| Crystal | Theory | Remark | Result |
|---|---|---|---|
| HfO2(111) [Fm-3m]/FeAs2(001) [Pnnm] stack | r2SCAN+rVV10 | - | work of separation 0.882 J m⁻²; minimum atom–atom distance between film and substrate 1.96 Å; interfacial dipole -0.141 eV |
| graphite contact to 1L-WSe2 | r2SCAN+rVV10 with HSE06 band edges | this method failed a lab check: a barrier's change between two contacts, against spectra | barrier height ΦBn 1.02 eV; barrier height ΦBp 0.728 eV |